Calculated properties

crystal; space group; method; result
GaTaCo2; P63/mmc; r²SCAN; "number of 4p electrons per gallium atom in filled states 2.6; DOS-weighted average of E − E_F over occupied Ga 4p states -3.52 eV"
Al2CuIr2NiTi2; P-4m2; r²SCAN; "number of 3d electrons per copper atom in filled states 9.7; DOS-weighted average of E − E_F over occupied Cu 3d states -3.58 eV; number of 3p electrons per aluminum atom in filled states 2.6; DOS-weighted average of E − E_F over occupied Al 3p states -3.97 eV"
ZrCe2Rb2Se6; C2/m; r2SCAN+rVV10; "number of 4p electrons per selenium atom in filled states 4.7; Se 4p-band center vs. VBM (occupied states) -2.86 eV"
Ag2SeCl; P21/c; r²SCAN; "number of 4d electrons per silver atom in filled states 9.8; Ag 4d-band center vs. VBM (occupied states) -3.59 eV; number of 4p electrons per selenium atom in filled states 4.5; Se 4p-band center vs. VBM (occupied states) -3.46 eV; number of 3p electrons per chlorine atom in filled states 5.6; Cl 3p-band center vs. VBM (occupied states) -3.94 eV"